Mg3Mn2C5N10 (C2/m)
functional: r²SCAN+rVV10
splitting between the lowest and next conduction bands at the conduction band minimum: 0.15 eV
smallest energy separation to the next band among states near the valence band maximum: 0.00 eV
m_h* along the lightest direction: 0.77 m₀
maximum eigenvalue of the hole effective-mass tensor: 16.21 m₀
magnitude of the exchange splitting of the valence band edge: 0.00 eV
vertical energy spacing from the valence band edge to the next band below: 0.02 eV

MnFe2Ge (P21/m)
functional: r²SCAN
enthalpy of formation: -0.08 eV per atom

Cd2MnHf2 (I4/mmm)
functional: r²SCAN
B_0: 89 GPa

Fe2Co (P-3m1), (10-12) surface
functional: r²SCAN
surface energy γ: 2.67 J m-2

WScBaNaO6 (F-43m), (100) face
functional: r²SCAN
surface energy γ: 1.10 J m-2

W2HgSeS3 (P2/m)
functional: r²SCAN
enthalpy of formation: -0.70 eV per atom

zinc silicon arsenide (P-42c)
functional: G0W0 from r²SCAN (with r²SCAN's spin-orbit coupling added)
calculated smallest direct gap from G0W0 with spin-orbit coupling: 1.37 eV
calculated minimum direct gap minus fundamental gap from G0W0 with spin-orbit coupling: 0.36 eV

hexagonal magnesium diboride
functional: GGA-PBEsol
total magnetic moment per atom: 0.00 Bohr magnetons per atom